Calculated properties

compound; space group; case; theory; result
GaAl2N3; P63mc; -1% biaxial strain in the (0001) plane; PET-OMat-S (machine-learned potential); "mean lattice thermal conductivity at 300 K 147.8 W/(m K); lattice thermal conductivity across the c axis at 300 K 170.8 W/(m K); lattice thermal conductivity along the c axis at 300 K 101.9 W/(m K); mean lattice thermal conductivity at 300 K with a single isotope of each element 155.9 W/(m K)"
CdHgSeTe; Pmm2; -; TASK; theoretical smallest direct gap 0.584 eV